DFT results

Formula & Symmetry & Method & Width of the hyperbolic region [eV] & Mean imaginary dielectric constant ε₂ due to interband transitions at wavelengths of 800 to 2500 nm \\
\hline
Y3Pd5Al & Imma & DFT (r2SCAN) & 0.00 & 36 \\
Ba3Ga2SnGe & Imm2 & DFT (r2SCAN) & 0.20 & 11 \\
HfTa14Nb & Cmmm & DFT (r2SCAN) & 0.00 & 18 \\
ZrPd6Pt5 & Immm & DFT (r2SCAN) & 0.00 & 67 \\